DFT results

When Hf₀.₅Zr₀.₅O₂ in the monoclinic P21/c structure with 3.12% O-site vacancies, uncompensated (stress-free, one quasi-random Hf16Zr16O62 cell) is calculated with r2SCAN meta-GGA (remark: not checked against measurements), the short lattice constant of the pseudocubic cell is 5.127 Å, the middle pseudocubic lattice parameter is 5.207 Å and the largest of the three pseudocubic cell lengths is 5.293 Å. When thermal molybdenum ALD on Mo(321) with allyl(cyclopentadienyl)molybdenum dicarbonyl followed by CH₃OH (doses: 10 Pa for 2 s then 100 Pa for 10 s, with 5 s purges) is calculated with a mean-field microkinetic model on rev-vdW-DF2 (worse than guessing on published processes) (remark: this model missed its lab check; every site acts as a step edge in the model; the precursor already loosens a ligand as it lands; the model has no sink for the precursor's carbon, so any that stays limits growth; saturation is unsure, as dense layers rebuild the surface; no growth of Mo, with solid C favoured; that may be false, as this functional puts deposition too far uphill), the net growth per cycle (GPC) of Mo at 100 °C is 0.00 atoms/nm², the net growth per cycle (GPC) of Mo at 200 °C is 0.00 atoms/nm², the net growth per cycle (GPC) of Mo at 300 °C is 0.00 atoms/nm² and the net growth per cycle (GPC) of Mo at 400 °C is 0.00 atoms/nm². We ran PBEsol on HSE06 geometries on Cu on Ti's site in anatase TiO2 (I41/amd) (charge +1, spin 2, about Cs symmetry, nucleus: O with 2 Ti at 1.92 Å and 1 Cu at 1.96 Å, 1.96 Å from the atom with the most spin) (remark: a lower, rearranged state exists) and found that its isotropic ¹⁷O HFCC is -10.3 MHz, its ¹⁷O anisotropic HFCC A_aniso (A∥ = A_iso + 2A_aniso) is -7.64 MHz and its integrated spin magnetization in the atom's Voronoi volume is 0.194 electrons. When the reaction O-H* + AlMe3 → O-AlMe2* + CH4 (AlMe3 = trimethylaluminium) at a full inhibitor layer of (dimethylamino)trimethylsilane (bound by SiMe3(NMe2) + H* → SiC3H9* + C2H7N; 2.8 per nm²), less one molecule per cell, on amorphous SiO2 with 4.1 OH per nm² (1.45 nm² cell) is calculated with r2SCAN+rVV10 (remark: not checked against measurements; one patch of a glass that a learned potential made; the slab has a lower form), the saddle-point energy relative to the isolated reactants is -0.33 eV, the energy barrier with respect to the adsorbed state is 0.63 eV, the E_TS(inhibited) − E_TS(uninhibited), each at its best site is 0.58 eV, the reaction energy before product desorption, relative to the separated reactants is -2.65 eV and the ΔE, separated reactants → separated products is -2.45 eV. We ran scalar-relativistic r2SCAN on the Te + Pb system (two neutral atoms in free space) (lowest electronic state found, the interaction energy over the bare nuclei's repulsion) (remark: not checked against measurements) and found that its interatomic screening function at 0.9 Å separation is 0.00865, its interatomic screening function at 1 Å separation is 0.00610 and its interatomic screening function at 1.1 Å separation is 0.00429. We ran B3LYP-D4/C-PCM on the first saddle point along the path for aqueous-phase Si–N cleavage by H₂PO₄⁻ in a Si(OH)₃–N(SiH₃)₂ cluster representing silicon nitride (3 further explicit waters, etchant at 1 mol/L, associative path; at this point: Si-O forms) and found that its r(Si–N_leaving) is 1.739 Å, its magnitude of the unstable-mode frequency is 78 cm⁻¹, its length of the partially formed Si-O bond is 2.209 Å and its ∠(incoming group···central atom–leaving group) is 82 °. We ran PBE0-D3(BJ)//ωB97X-D3(BJ) on the GeF + I⁻ channel of DEA to gaseous GeFI (remark: not checked against measurements) and found that its thermodynamic threshold energy at 0 K is -0.03 eV. When the scission of the Si-N bond of Si(OH)₃-N(SiH₃)₂ (a Si3N4 model cluster) by HF₂⁻ in aqueous solution (3 further explicit waters, etchant at 1 mol/L, associative path) is calculated with PBE0-D3(BJ)/SMD//B3LYP-D4 (remark: this method missed its lab check; the change with temperature is unreliable; ωB97M-V's Si-N barriers are far below those from measured etch rates), the per-bond log10 TST rate (rate in s⁻¹) for 1 M etchant at T = 80 °C is 1.3. We ran r2SCAN+rVV10 on an inhibitor layer of CF3COOH (bound by CF3COOH → C2OF3* + O* + ½ H2) on clean tungsten (110) surface (1.48 nm² cell) (remark: this method missed its lab check on layers' densities and losses; the first product reacted further) and found that its reaction energy per molecule for raising the grafting density from 0 to 0.7 nm⁻² is -4.53 eV, its reaction energy per molecule for raising the grafting density from 0.7 to 1.3 nm⁻² is -4.63 eV, its reaction energy per molecule for raising the grafting density from 1.3 to 2 nm⁻² is -4.42 eV, its reaction energy per molecule for raising the grafting density from 2 to 2.7 nm⁻² is -3.74 eV, its reaction energy per molecule for raising the grafting density from 2.7 to 3.4 nm⁻² is -3.62 eV and its reaction energy per molecule for raising the grafting density from 3.4 to 4 nm⁻² is -2.35 eV. We ran r2SCAN meta-GGA on an O atom (bonded to 2 In and 1 Ga; 2.58 Å from the defect) at interstitial H (charge -1; as a hydroxyl; nearest metals Ga at 2.4 Å, Ga at 2.5 Å, In at 2.7 Å, Ga at 2.8 Å and In at 3.0 Å) in amorphous In-Ga oxide (In:Ga = 3:1) (remark: not checked against measurements; a learned potential made the glass; it may ionize in a larger cell; metals trap two of the electrons, and in HSE06 such forms are almost never as stable as charge +1; includes a lasting rearrangement of the glass; without the cell's charged background, about 0.2 eV higher per unit of positive charge; with the core hole its sign may differ) and found that its O 1s BE shift (initial state only) vs. mean O BE of the defect-free film is -0.23 eV and its initial-state chemical shift of the O 1s XPS binding energy from the same atom's defect-free value is 0.12 eV. We ran r2SCAN+rVV10 on initially bare TiN(100), after replacing 8.4 N per nm² by O (0.71 nm² cell) and found that its mean Bader charge per added oxygen atom bonded to 5 Ti is -1.46 e and its mean bonded O-Ti interatomic distance, added O attached to 5 Ti is 2.176 Å. We ran ωB97M(2)//PBE0-D3(BJ) on the gas-phase reaction Nb(N(CH3)2)5 → NbH(N(CH3)2)4 + CH3NCH2 (remark: not checked against measurements) and found that its ΔH_298K of reaction is 161.0 kJ/mol. When Co solute in tantalum monocarbide (TaC) (Fm-3m) (rich limits set by the pure elements or spontaneous vacancies, ignoring other compounds) is calculated with RPBE on r2SCAN geometries (remark: the same calculation in r2SCAN missed its lab check), the Q (V_Ta mechanism, equilibrium, Ta-rich, from the most stable site) is 6.44 eV, the activation energy for C-vacancy-mediated diffusion at equilibrium under Ta-rich conditions, referenced to the most stable site is 2.43 eV, the activation energy for Ta-vacancy-mediated diffusion at equilibrium under C-rich conditions, referenced to the most stable site is 6.02 eV and the Q (V_C mechanism, equilibrium, C-rich, from the most stable site) is 3.68 eV. When a 5-layer stack of BN in Ab Bc Ca Ac Ca stacking (sites lettered from the bottom, anions in capitals) is calculated with HSE06 on r2SCAN+rVV10 geometries (remark: not checked against measurements), the CB edge position (M point) vs. top vacuum level is -1.044 eV, the fraction of the CBM probability density in layer 1 from the bottom is 3 %, the fraction of the CBM probability density in layer 2 from the bottom is 15 %, the fraction of the CBM probability density in layer 3 from the bottom is 34 %, the fraction of the CBM probability density in layer 4 from the bottom is 38 % and the fraction of the CBM probability density in layer 5 from the bottom is 11 %. When an In atom (bonded to 6 O at 2.17 to 2.25 Å) in non-crystalline In–Ga–Zn oxide with [In]:[Ga]:[Zn] = 10:1:1 (defect-free, quenched sample 4) is calculated with r2SCAN meta-GGA (remark: such values missed their lab check, which had only other elements; a learned potential made the glass), the ¹¹⁵In C_Q is 154 MHz and the η (EFG) is 0.63. When the point defect Co_Al in niobium trialuminide (Al₃Nb) (I4/mmm) (the 4d Al site, D022 structure) is calculated with DFT (PBEsol) (remark: not checked against measurements), the defect formation energy relative to the lowest-energy Co site at the Al-rich limit where a native defect becomes spontaneous is 2.34 eV, the defect formation energy relative to the lowest-energy Co site at the Nb-rich limit where a native defect becomes spontaneous is 0.00 eV and the formation energy above that of the most favorable Co site, for chemical potentials at the middle of their allowed range is 0.30 eV. When an O atom (bonded to 2 Si at 1.68 to 1.69 Å with an angle of 116°; 2.1 Å into the amorphous Si3N4 from the interface) in a stack of SiO₂/Si₃N₄ (model 2) is calculated with HSE06 ΔSCF (remark: atoms' shifts narrowly missed their lab check; one small model of the interface; includes this model's interface dipole), the E_B − ⟨E_B⟩ for O 1s (average taken inside the amorphous SiO₂) is -0.74 eV. When the reaction C2H5O* + H2O → EtOH + OH* at a full inhibitor layer of ethanol (bound by EtOH → C2H5O* + ½ H2; 5.7 per nm²) on bare Ru(0001) (1.57 nm² cell, gas at 10 Pa) is calculated with transition-state theory on r2SCAN+rVV10 (remark: this method missed its lab check on layers' densities and losses), the Arrhenius activation energy of the gaseous product's desorption step, 250 °C is 0.88 eV, the log10(ν_des / s⁻¹) of the gaseous product at 250 °C is 18.2 and the 250 °C desorption rate constant of the gaseous product, as log10(k/s⁻¹) is 9.8. When the gas-phase dissociative electron attachment e⁻ + GaMe(AsH3) → Ga(AsH3)⁻ + CH3 is calculated with ωB97M-V//ωB97X-D3(BJ) (remark: not checked against measurements), the thermodynamic threshold energy at 0 K is 2.36 eV. When LaSn2 (Cmmm) (r2SCAN structure, axes a < c < b) is calculated with DFT (PBEsol), the Fermi velocity averaged over the Fermi surface is 6.37 ×10⁵ m/s. When an O atom (neighbours Zn at 1.90 Å (which has 4 O), In at 2.09 Å (5 O), In at 2.10 Å (6 O); 2.92 Å from the defect) at an O vacancy (charge +1; the missing O was bonded to 2 In and 1 Zn; nearest metals In at 2.1 Å, In at 2.1 Å, Zn at 2.7 Å, Zn at 3.6 Å and Zn at 3.7 Å) in amorphous InGaZnO4 of low density (5.53 g/cm³) is calculated with r2SCAN meta-GGA (remark: not checked against measurements; a learned potential made the glass; it may ionize in a larger cell; this form is never the stable one in HSE06), the ¹⁷O isotropic hfcc is -60.7 MHz, the principal ¹⁷O HFCC (smallest in magnitude) is -54.1 MHz, the oxygen-17 principal hyperfine parameter A of intermediate magnitude is -54.4 MHz and the principal ¹⁷O HFCC (largest in magnitude) is -73.7 MHz. When a freestanding [110]-oriented nanowire, 0.55 nm in diameter, of scandium trialuminide (Al₃Sc) (Pm-3m) (8 atoms per repeat, as Al6Sc2, 300 K, current along the wire) is calculated with RPBE on rescaled r2SCAN geometries (remark: not checked against measurements), the ballistic conductance G with a rigid -0.2 eV shift of the Fermi level is 3.00 G₀, the ballistic conductance G with a rigid -0.1 eV shift of the Fermi level is 3.05 G₀, the ballistic conductance G with a rigid +0.1 eV shift of the Fermi level is 4.83 G₀ and the ballistic conductance G with a rigid +0.2 eV shift of the Fermi level is 3.59 G₀. When CH₂CHC(a) → CHCHC(a) + H(a) on the Al-terminated (100) face of RuAl is calculated with rev-vdW-DF2 (remark: not checked against measurements), the Δ_rE for separately adsorbed species is 0.40 eV. When the Xe + Ba system (two neutral atoms in free space) (lowest electronic state found, relative to the separate atoms) is calculated with scalar-relativistic ωB97M-V (remark: not checked against measurements), the pair potential V(r) at r = 2.4 Å is 4.543 eV, the pair potential V(r) at r = 2.6 Å is 2.463 eV, the pair potential V(r) at r = 2.8 Å is 1.348 eV, the pair potential V(r) at r = 3 Å is 0.759 eV, the pair potential V(r) at r = 3.25 Å is 0.395 eV and the pair potential V(r) at r = 3.5 Å is 0.221 eV. When the Ge_Al–V_O pair in sapphire (aluminum oxide) (charge -1, atom: Al with 5 O at 1.86 to 2.01 Å, 1.8 Å from the defect) is calculated with HSE06 ΔSCF on r2SCAN geometries (remark: such values missed their lab check, which had only other elements), the change in aluminum 2p binding energy from its perfect-crystal value is -1.35 eV. We ran B3LYP-D4/C-PCM on the oxidation of the Si–H bond in Si(OH)₂F-H by HO₂⁻ in water (3 further explicit waters, etchant at 1 mol/L, multistep oxidation) (remark: this method missed its lab check) and found that its rise in G at 25 °C evaluated between the same two points as the ωB97M-V barrier is 46.7 kJ/mol. We ran rev-vdW-DF2 on 2% biaxially compressed free-standing ML 2H-WS₂ containing one N_S defect (remark: a lower bound, as the guest's own compounds aren't counted; not checked against measurements) and found that its formation energy in charge state 0, W-rich conditions, with N in equilibrium with N₂ gas is 0.28 eV and its formation energy in charge state 0, S-rich conditions, with N in equilibrium with N₂ gas is 1.51 eV. When CsCl-type PdBe is calculated with r2SCAN with spin–orbit coupling (remark: not checked against measurements; the lattice has imaginary phonons at 295 K in one or more functionals), the resistivity–mean free path product, constant-λ approximation is 8.03 ×10⁻¹⁶ Ω m². When the etch step (*N)2(*NH)SiH + HF(g) + H2O(g) → (*N)2(*NH)SiF + H2(g) + H2O(g) (HF replacing H, with H2O as the proton's relay) on β-Si3N4(0001) with 6.0 Si-H and 6.0 NH per nm² (1.50 nm² cell) is calculated with rev-vdW-DF2//r2SCAN+rVV10 (remark: not checked against measurements), the co-adsorption energy of both molecules before reaction (negative if bound) is -0.90 eV, the E_rxn, isolated reactants to isolated products is -1.51 eV, the reaction energy from the separated reactants to the adsorbed products, before desorption is -1.84 eV and the ΔE_des for both gaseous products is 0.33 eV. We ran r2SCAN meta-GGA on Be and Sn co-doped wurtzite AlN (16.7% and 16.7% of cation sites, respectively) (stress-free, one quasi-random Al32Be8Sn8N48 cell, single domain) (remark: the same calculation in r2SCAN+rVV10 missed its lab check) and found that its d33 is 5.3 pm/V, its d31 is -2.2 pm/V, its d15 is -2.4 pm/V and its d33,f (clamped film, along c) is 3.95 pm/V. When the reaction AlCpCl2* → AlCpCl* + Cl* on Al-terminated θ-CuAl2(001) is calculated with harmonic transition-state theory on r2SCAN+rVV10//rev-vdW-DF2 (remark: the same calculation in rev-vdW-DF2 missed its lab check on barriers; the saddle has no imaginary mode on a rigid slab), the base-10 logarithm of the forward reaction rate constant in s⁻¹ at 200 °C is 8.0, the base-10 logarithm of the forward reaction rate constant in s⁻¹ at 300 °C is 8.4, the base-10 logarithm of the forward reaction rate constant in s⁻¹ at 400 °C is 8.7, the log10 of the reverse reaction rate per site in s⁻¹ at unit coverages and 300 °C is 8.9 and the log10 of the reaction probability per gas-surface collision at 300 °C is 0.0. When the reaction Hacac* → acac* + H* on Al/Rh-terminated RhAl(110) (Hacac: acetylacetone (enol), acac: acetylacetonate) is calculated with optB88-vdW//rev-vdW-DF2 (remark: not checked against measurements), the Δ_rE for separately adsorbed species is -0.59 eV.